DFT results

r²SCAN+rVV10 predicts that SnInSeI in P3m1 has a N(EF) with SOC of 0.03 per eV per atom.
r2SCAN gives Sn3Ag4Ba2Ge in P-4m2 a size of the Ge NMR quadrupolar coupling CQ of 48.2 MHz and a highest ν_NQR(Ge) of 8.03 MHz.
r²SCAN+rVV10 predicts that Mo3InSe3 in P63/m has an In 5s orbital occupancy per atom of 1.9, an occupied In 5s band centre relative to EF of -4.08 eV, an In 5p orbital occupancy per atom of 1.0, a Mo 4d orbital occupancy per atom of 5.2, an occupied Mo 4d band centre relative to EF of -3.18 eV and a Se 4p orbital occupancy per atom of 4.4.
r2SCAN predicts that Ni2CoCe2 in C2/m has a mean atomic volume of 17.2 Å3/atom.